Computed values

According to DFT (PBEsol), VHf2SeS5 (Cm, No. 8) (under 2 GPa pressure) has a calculated band gap of 0.00 eV.
At the HSE12 level, ScSeF (P6_3mc, No. 186) shows a calculated band gap of 3.21 eV.
At the DD-RSH-CAM level, C10H8Br2F2N2Pt (P-1, No. 2) (under 0.5 GPa pressure) shows a calculated band gap of 5.14 eV.
According to DFT (LDA), CoCu4In (F-43m) has a calculated band gap of 0.00 eV.
At the vdW-DF2 level, PtCuO2 (P2/m, No. 10) (remark: doubtful: the gap is so narrow that the bands may be crossed or inverted) shows a calculated band gap of 0.09 eV.
At the HLE16 level, CdHg2Zn2S5 (R3m) (on the lattice of CdHg2Zn2Se5) shows a calculated band gap of 1.19 eV.
At the M06-SX level, Cd2Hg2Zn4SeS7 (Pm, No. 6) (shear strain of +3% between the [010] and [001] directions) shows a calculated band gap of 1.84 eV.
At the DD-r²SCANH level, MgLi2PbS4 (I-42m, No. 121) shows a calculated band gap of 2.69 eV.
At the PBEsol+DMFT level, FeCo2Ni2Pt (Amm2, No. 38) (Amm2 configuration, 71% heteroatomic pairs) shows a calculated band gap of 0.00 eV.
According to PBEsol+DMFT, O1-NiO2 (P-3m1) has a calculated band gap of 1.17 eV.
At the hybrid DFT (HSE06) level, MoTi2SSe5 (P3m1, No. 156) shows a calculated band gap of 0.00 eV.
According to DFT (PBEsol), Sc4RuCo (I422, No. 97) (under 4 GPa pressure) has a calculated band gap of 0.00 eV.
According to TASK, 2H-WSe2 has a calculated band gap of 1.40 eV. In the lab, it shows a band gap of 1.2 eV (layer-type).
According to MGGAC, fcc Kr (Fm-3m, No. 225) has a calculated band gap of 9.27 eV. As measured, it has a band gap of 11.7 eV (solid).
At the HSE06+D3 level, CBrAs (R3m, No. 160) ((0001)-plane biaxial strain: -1.5%, cell clamped out of plane) shows a calculated band gap of 3.94 eV.
According to DFT (PBEsol), Ca3W2N6 (I4/mmm, No. 139) (+2% isotropic strain within the (001) plane) has a calculated band gap of 0.00 eV.
According to GW (G₀W₀@r²SCAN), W2SSeTe2 (P3m1, No. 156) has a calculated band gap of 0.85 eV.
At the vdW-DF2 level, SrPbSnO4 (Cmcm, No. 63) shows a calculated band gap of 2.66 eV.
At the PBEsol0 level, FeSi2 (Cmce) (-1.5% biaxial strain in the (100) plane) shows a calculated band gap of 2.37 eV. Experimentally, unstrained FeSi2 (β, Cmce) has a band gap of 0.85 eV (direct).
According to PBE0, InGaB4As6 (Cm, No. 8) (under uniaxial strain of -3% in the [001] direction, other dimensions fixed) has a calculated band gap of 1.41 eV.
According to hybrid DFT (HSE06), VMoCl6 (R-3, No. 148) has a calculated band gap of 1.71 eV.
According to hybrid DFT (HSE06), Cd4MgS3Te2 (Cm, No. 8) has a calculated band gap of 1.68 eV.
According to WC, BaRa2In3Si3H3 (R3, No. 146) has a calculated band gap of 0.57 eV.
At the optB88-vdW+SOC level, Fe2CoNi3 (P2/m) shows a calculated band gap of 0.00 eV.